DFT results

low-density non-crystalline SiO2, one triplet O2 molecule, one amorphous cell, at the diffusion path's bottleneck, nearest atom 3.15 Å from its center in the gas-free matrix, minimum penetrant–matrix distance O–O 3.12 Å / r²SCAN+rVV10 (remark: not checked against measurements; the glass is a bond-switching model; the search can miss sites where the gas takes an electron or reacts; the top is approximate, as no saddle converged) / permeation energy barrier ΔE_perm (top of the easiest pathway through the glass, with the free gas as zero): -0.18 eV / bottleneck energy of the easiest diffusion path through the glass, relative to the most stable site: 0.06 eV / ΔZPE (permeation barrier): 0.01 eV